Formula  Symmetry  Case  Theory  Remark  Result
Si  Fd-3m  Cd on Si's site at the Lomer edge dislocation, Burgers vector 1/2⟨110⟩, line along ⟨110⟩, glide plane (001), core structure: 5/7 ring, one defect per 15.4 Å of line  HSE06 on r²SCAN geometries  not checked against measurements; the crystal between the cell's cores is strongly sheared  stable q (core site, EF − EV = Eg/2) -1 e; lowest-formation-energy charge state in the bulk crystal, EF at midgap -1 e; core-site defect level (-1/-2) above bulk Ev 0.70 eV; ε(+1/0) − E_VBM in the bulk 0.20 eV; ε(0/-1) − E_VBM in the bulk 0.47 eV; ε(-1/-2) − E_VBM in the bulk 0.83 eV
carborundum  P6₃mc  interstitial F at the C core of the basal 30° Shockley partial, 4H polytype, Burgers vector 1/3⟨1-100⟩, line along ⟨11-20⟩, glide plane (0001), core structure: glide set, with its core atoms paired along the line, one defect per 12.3 Å of line  HSE06 on r²SCAN geometries  not checked against measurements  stable q (core site, EF − EV = Eg/2) -1 e; lowest-formation-energy charge state in the bulk crystal, EF at midgap -1 e; core-site defect level (+1/0) above bulk Ev 0.82 eV; core-site defect level (0/-1) above bulk Ev 0.85 eV; ε(+1/-1) − E_VBM in the bulk 0.96 eV
single Y impurity in carbon-doped silicon oxide (SiCOH) with 25% CH₂ bridging  -  Fermi level at mid-gap  PBEsol on r²SCAN geometries  not checked against measurements; the glass is a bond-switching model  most stable charge state 1 e
an extra Ir atom in amorphous GeSe  -  Fermi level at mid-gap  DD-PBE0 on r²SCAN geometries  not checked against measurements; a learned potential made the glass  most stable charge state 1 e